DFT results

According to r2SCAN, MnPd2Au in P4/mmm has a density of states N(E) averaged over approximately EF ± 0.4 eV of 0.418 states/eV per atom, a spin polarization near EF of -7.40 %, a Hill shear modulus of 58.44 GPa, an E_VRH of 155.9 GPa, an elastic stiffness coefficient c11 of 207.9 GPa and an elastic stiffness coefficient c12 of 114.4 GPa.

According to PBEsol, HfTi7N8 in Cmmm has a density of states N(E) averaged over approximately EF ± 0.4 eV of 0.410 states/eV per atom.